## Sc2GaN3 (Immm), -1.2% biaxial strain in the (001) plane
DFT-r2SCAN results
calculated band gap: 1.2 eV

## MgTe (R3̄m, #166)
HSE06+D3(BJ) results
calculated band gap: 2.8 eV
experiment: MgTe (phase not stated): band gap 3.49 eV